## ZrAgIn [Cmcm]
HISS results
theoretical Eg: 0.00 eV

## rhombohedral LiAgPb2I6 [R3]
GGA-PBEsol results
remark: doubtful
hole effective mass (harmonic mean over directions): 1.451 m₀

## tetragonal LaZnGa3 [I-4m2]
MACE-MPA-0 (machine-learned potential) results
ΔHf: -0.54 eV atom⁻¹

## orthorhombic VNi [Cmmm], fixed VRh cell
HSE results
theoretical Eg: 0.00 eV

## rhombohedral Mg2Hg2ZnS5 [R3m], (11-20) biaxial strain, ε = -1.5%
MACE-MPA-0 (machine-learned potential) results
remark: without LO-TO splitting
ω_max(Γ): 362 1/cm

## monoclinic Ba5SeS3Te [Cm]
HSE results
theoretical Eg: 2.73 eV

## Ti2NbAl3 [Cmmm]
AM05 results
ΔHf: -0.40 eV atom⁻¹

## rhombohedral Sn2SeS3 [R-3m], (0001) biaxial strain, ε = -1.2%
mBJ results
theoretical Eg: 1.57 eV

## tetragonal TiNbAu [P4/nmm], [100] axis strained uniaxially by +2.4%
MACE-MPA-0 (machine-learned potential) results
remark: without LO-TO splitting
ω_max(Γ): 224 1/cm

## GaAl2Sb3 [Imm2]
TM results
theoretical smallest valence-to-conduction band gap at the same k-point: 1.305 eV

## tetragonal Zn3Cu [I4/mmm]
GGA-PBEsol results
density of states N(E) averaged over approximately EF ± 0.2 eV: 0.232 states/eV per atom
average band velocity magnitude at EF: 11.13 10⁵ m/s

## Fe6BSi2 [P-62m]
GGA-PBEsol results
total magnetic moment per atom: 1.33 μB per atom

## rhombohedral Y2InN [R-3m]
SevenNet-l3i5 (machine-learned potential) results
volume: 21.0 Å³/atom

## CsNbO3 [R3m]
r²SCAN+D3(BJ) results
remark: doubtful
hole effective mass (harmonic mean over directions): 2.318 m₀

## rhombohedral AsGa2Al2N5 [R3m]
r²SCAN results
density of states N(E) averaged over approximately EF ± 0.2 eV: 0.470 states/eV per atom

## tetragonal TiNi [P4/nmm]
r²SCAN+rVV10 results
density of states N(E) averaged over approximately EF ± 0.2 eV: 1.198 states/eV per atom
average band velocity magnitude at EF: 2.009 10⁵ m/s

## orthorhombic Cr2MoSi [Ama2]
r²SCAN results
volume: 12.4 Å³/atom

## Pb2Zn2S3Se [R3m]
PET-OMAD-S (machine-learned potential) results
lowest optical phonon frequency at Γ (imaginary shown as negative): -25.41 1/cm

## monoclinic SrTa2S5O [Cm]
HSE results
theoretical smallest valence-to-conduction band gap at the same k-point: 2.139 eV

## AuGaO2 [R-3m], at 10 GPa
r²SCAN-L results
theoretical Eg: 0.16 eV

## rocksalt ZrN [Fm-3m], +3% (111) biaxial strain, out-of-plane dimension fixed
HSE results
density of states N(E) averaged over approximately EF ± 0.2 eV: 0.294 states/eV per atom
average band velocity magnitude at EF: 11.30 10⁵ m/s

## rhombohedral Ag3PO4 [R3c]
r²SCAN results
lowest optical phonon frequency at Γ (imaginary shown as negative): 28.83 1/cm

## cubic Pd4Al3Ga [Im-3m]
MS-PBEl results
density of states N(E) averaged over approximately EF ± 0.4 eV: 0.307 states/eV per atom
mixing enthalpy with respect to Pm-3m PdAl and Pm-3m PdGa: 0.165 meV per atom

## orthorhombic AlInTe2 [I222]
MS0 results
volume: 30.0 Å³/atom

## Mg4SiGe [R-3m]
GGA-PBEsol results
ΔHf: -0.22 eV atom⁻¹

## GaN
WC results
theoretical Eg: 1.89 eV
observed: band gap 3.45 eV (wurtzite, 298 K)

## rhombohedral KTlSn2Br6 [R3]
GGA-PBEsol results
lowest optical phonon frequency at Γ (imaginary shown as negative): 33.64 1/cm

## orthorhombic SnGe4Pb [Imm2], P = 3 GPa
HSE results
density of states N(E) averaged over approximately EF ± 0.2 eV: 0.062 states/eV per atom

## monoclinic CoV2S6 [C2/m], fixed MnV2S6 cell
r²SCAN+D3(BJ) results
density of states N(E) averaged over approximately EF ± 0.2 eV: 0.410 states/eV per atom
DOS spin polarization near EF: 89.39 %
largest atomic spin magnetic moment: 0.706 Bohr magnetons

## tetragonal ZrIr2Zn [P4/mmm], (110) biaxial strain, ε = -0.75%
vdW-DF3-opt1 results
theoretical Eg: 0.00 eV

## ZrAuAl [P63/mmc], +3% uniaxial strain along [11-20]
r²SCAN results
lowest optical phonon frequency at Γ (imaginary shown as negative): -68.53 1/cm

## tetragonal Mo2RuNi [P4/mmm]
r²SCAN results
remark: without LO-TO splitting
ω_max(Γ): 237 1/cm